We ran vdW-DF3-opt1 on cubic Ir4Sn3Pb5 in P-43m and found that its formation energy per atom is 0.0 eV atom⁻¹.

We ran MS0 on tetragonal HgPdAu6 in I4/mmm and found that its formation energy per atom is 0.0 eV atom⁻¹.

When orthorhombic NbSi in Cmcm is calculated with r2SCAN+SOC (remark: doubtful: it includes the strain energy of another functional's geometry), the formation energy per atom is -0.6 eV atom⁻¹.

We ran HSE on tetragonal Ru2CoPtNi2Al6 in I4mm and found that its formation energy per atom is -0.9 eV atom⁻¹.

When hexagonal ZrAg5 in P-62m is calculated with SOGGA11, the formation energy per atom is 0.0 eV atom⁻¹.

We ran PET-MAD-S 1.6+D3(BJ) (machine-learned potential) on Sc2CF2 in R-3m and found that its formation energy per atom is -2.7 eV atom⁻¹.

When trigonal Na2LaAgI6 in P-3m1 is calculated with GGA-PBEsol, the formation energy per atom is -1.2 eV atom⁻¹.

We ran DFT-LDA on TiTaAl2 in Cmmm and found that its formation energy per atom is -0.3 eV atom⁻¹.